Task: estimate the r²SCAN+rVV10 result for SeBr2 (space group Fdd2).
Answer: calculated density 4.23 g/cm³, energy relative to competing phases 95 meV/atom and crystal binding energy relative to isolated atoms 1.92 eV per atom

Task: estimate the DFT-r2SCAN result for Ra2SrHf3O9 (space group P63/mmc).
Answer: high-frequency dielectric constant 4.12, lowest zone-centre optical mode frequency -103 1/cm and highest zone-centre vibrational frequency including the LO shift 825 1/cm

Q: What does DFT-r2SCAN give for HgAs2O6 (space group P-31m)?
A: The maximum eigenvalue of the hole effective-mass tensor is 1.33 m0, the energy separation between the highest and second-highest valence bands at the VBM k-point is 0.04 eV, the closest approach in energy of the next band to the lowest conduction band in the vicinity of the CBM is 3.98 eV, the smallest energy separation to the next band among states near the valence band maximum is 0.00 eV, the energy of the lowest opposite-spin conduction state above the conduction band minimum is 0.00 eV and the absolute VBM offset between spin channels is 0.00 eV.

Task: estimate the DFT (LDA) result for NbAlPbSrO6 (space group F-43m).
Answer: magnetic moment 0.00 Bohr magnetons per atom

Task: estimate the r²SCAN, from the optical spectrum result for T2-W5SiB2.
Answer: free-carrier plasma frequency ωp 5.22 eV

Task: estimate the rev-vdW-DF2 result for NF6H (space group I-4m2).
Answer: calculated density 2.03 g/cm³ and energy relative to competing phases 41 meV/atom

Q: What does DFT-HSE06 give for AuLi3S2 (space group P42/mcm)?
A: The calculated Eg (direct) is 3.17 eV.

Q: What does r²SCAN+rVV10 give for Si2ClF3 (space group Cm)?
A: The magnetic moment is 0.00 Bohr magnetons per atom.